Simulation summary

In experiments on Sn3U (Pm-3m), the formation enthalpy is -96.6 kJ/mol (298 K). At the r2SCAN level, AuCu3-type Sn3U shows a formation energy of -0.25 eV/atom.
At the r2SCAN level, trigonal Mg3Y9C2 (space group P-3m1, #164) shows a formation energy of -0.23 eV/atom.
According to r²SCAN+rVV10, Pb2OI2 (space group C2/m) has a formation energy of -0.95 eV/atom.
Experiment gives Na2Np2O7 (phase not stated) a formation enthalpy of -2894 kJ/mol (298.15 K). According to r²SCAN+U, monoclinic sodium dineptunate (space group C2/m, #12) has a formation energy of -2.77 eV/atom.
According to r²SCAN+rVV10, triclinic C12H16Cl2O3S (space group P-1, #2) has a formation energy of -0.28 eV/atom.
According to r2SCAN, cubic CoFeZrSc (space group F-43m, #216) has a formation energy of -0.15 eV/atom.
At the r2SCAN level, La5NiSn2 (space group Pbam) shows a formation energy of -0.65 eV/atom.
Experiment gives OsCl3 (phase not stated) a formation enthalpy of -190.4 kJ/mol (298 K). At the r²SCAN+rVV10 level, rhombohedral osmium(III) chloride (space group R-3m, #166) shows a formation energy of -0.59 eV/atom.